Compound  Symmetry  Functional  Remark  Magnetic moment [μ_B/atom]
Fe2UO6  P21/c  r²SCAN  -  0.0
CsInCl2  R-3m  r2SCAN+rVV10  -  0.0
Cs3SbS2F4  C2  r²SCAN  -  0.0
BaMn3CuP3  Cmmm  r²SCAN  -  0.0
Rb2GeSe3  C2/m  r2SCAN+rVV10  -  0.0
YbOsB2  Pnma  r²SCAN  -  0.0
K6CuSi2O8  P-1  r²SCAN  -  0.0
RuB3  P-6m2  r²SCAN  -  0.0
LuYAl2O6  Pmn21  GGA-PBE  -  0.0
Tm4O5Te  P-3m1  r²SCAN  4f moments left out  0.0
B2P3  Pm  r2SCAN+rVV10  -  0.0
EuMn2As2  P-3m1  r²SCAN  the magnetic order is undecided  1.4
Cr2GeS4  P2/m  r2SCAN+rVV10  the magnetic order is undecided  0.9
MnCl3  C2/m  r2SCAN+U+rVV10  -  0.0
BaGd2Te4  Pnma  r2SCAN+rVV10  -  0.0
Rb2NiMnCl6  P4/mmm  r2SCAN+U+rVV10  -  0.0
Li12Ca4La  P-6m2  r²SCAN  -  0.0
Zr2Pt2In  P42/mnm  r²SCAN  -  0.0
K3Cr2O4F4  C2  r2SCAN+U  -  0.2
Li2Ir  P63/mmc  r²SCAN  -  0.0
Zr2Cu  P-62m  r²SCAN  -  0.0
NbI3  Pmmn  r2SCAN+D4  -  0.0
Na2CdO2  Ibam  GGA-PBE  -  0.0
PbSe  I41/a  GGA-PBE  -  0.0
SiB2O5  Cc  GGA-PBE  -  0.0
Cs2TlInF6  Fm-3m  r²SCAN  -  0.0
Ca3Fe2O5  Imm2  r2SCAN+U  -  0.0
(PCl3)(P4O9)  R3  r2SCAN+D4  -  0.0
Mn2Nb2O9  P1  r2SCAN+U  -  0.0
Rb2CoS2  Ibam  r2SCAN+rVV10  -  0.0
LiSi  I41/a  GGA-PBEsol  -  0.0
Ho2S3  C2/m  r2SCAN+rVV10  4f moments left out  0.0